Crystal & Symmetry & Case & Functional & Remark & Result \\
\hline
GdTiO3 & Pnma & (100) surface, 11.2 Å film & PBEsol & doubtful & work function Φ 3.01 eV \\
ordered Hf₀.₅Zr₀.₅NbN₂ & P6̄m2 & neutral missing Hf atom (v_Hf), relative to the pure elements, supercell of 32 atoms & r2SCAN+D3(BJ)+SOC & doubtful: it includes the strain energy of another functional's geometry & E_f 2.06 eV \\